interstitial H in amorphous In-Zn oxide (In:Zn = 1:2), charge -1, with H bonded to Zn at 1.65 Å, Zn at 1.81 Å, and 2.42 Å from the nearest O by r²SCAN (remark: a learned potential made the glass; this method's wavenumbers just missed their lab check) → highest harmonic vibrational frequency of H 1462 cm^-1, Q$_{B}$(H) -0.44 e
H_O in low-density a-InGaZnO$_{4}$ (5.24 g/cm³), charge state -1, H bonded to Zn (1.72 Å) and In (1.99 Å), closest O 2.83 Å away from H by r²SCAN (remark: a learned potential made the glass; this method's wavenumbers just missed their lab check) → highest harmonic vibrational frequency of H 1300 cm^-1, Q$_{B}$(H) -0.48 e
H_i defect in amorphous In-Ga-Zn oxide, cation ratio In:Ga:Zn = 1:4:1, q = -1, H–Ga = 1.60 and 1.66 Å, nearest O at 2.27 Å from H by r²SCAN (remark: a learned potential made the glass; this method's wavenumbers just missed their lab check) → highest harmonic vibrational frequency of H 2068 cm^-1, Q$_{B}$(H) -0.47 e
H_i defect in amorphous In-Sn-Zn oxide, cation ratio In:Sn:Zn = 3:1:2, charge state -1, H bonded to Zn (1.62 Å) and In (1.84 Å), closest O 2.40 Å away from H by r²SCAN (remark: a learned potential made the glass; this method's wavenumbers just missed their lab check) → highest harmonic vibrational frequency of H 1794 cm^-1, Q$_{B}$(H) -0.41 e
H_i defect in amorphous In-Ga-Zn oxide, cation ratio In:Ga:Zn = 1:1:4, q = -1, H–In = 1.80 and 2.05 Å, nearest O at 2.53 Å from H by r²SCAN (remark: a learned potential made the glass; this method's wavenumbers just missed their lab check) → highest harmonic vibrational frequency of H 1611 cm^-1, Q$_{B}$(H) -0.43 e
substitutional hydrogen on an oxygen site, H_O, in amorphous indium gallium zinc oxide (In:Ga:Zn = 2:3:1), charge state -1, H bonded to In (1.75 Å) and Ga (1.86 Å), closest O 2.34 Å away from H by r²SCAN (remark: a learned potential made the glass; this method's wavenumbers just missed their lab check) → highest harmonic vibrational frequency of H 1754 cm^-1, Q$_{B}$(H) -0.41 e
substitutional hydrogen on an oxygen site, H_O, in amorphous indium gallium zinc oxide (In:Ga:Zn = 2:1:1), q = +1, H–In = 1.87 and 2.10 Å, nearest O at 2.67 Å from H by r²SCAN (remark: a learned potential made the glass; this method's wavenumbers just missed their lab check) → highest harmonic vibrational frequency of H 1279 cm^-1, Q$_{B}$(H) -0.43 e
H_i defect in amorphous In-Ga-Zn oxide, cation ratio In:Ga:Zn = 2:1:3, charge state -1, H bonded to In (1.75 Å), closest O 2.44 Å away from H by r²SCAN (remark: a learned potential made the glass; this method's wavenumbers just missed their lab check) → highest harmonic vibrational frequency of H 1643 cm^-1, Q$_{B}$(H) -0.38 e